DFT results

water attack on the Si-O linkage in the SiF$_3$-OSi(OH)$_3$ cluster (a model of SiO$_2$), assisted by acetic acid, in aqueous solution, 3 added explicit waters, c(etchant) = 1 mol/L, along the associative path by ωB97M-V/SMD//B3LYP-D4 (remark: this method missed its lab check; a lower path may exist) => Gibbs energy of activation at 25 °C taken as the largest increase from the reactants or any preceding minimum 33.8 kJ/mol, log10 of the Eyring rate constant per bond (s⁻¹) at 25 °C and 1 M etchant 6.9, log_10 of the per-bond second-order Eyring rate constant (M⁻¹ s⁻¹) at 25 °C in the dilute limit 6.9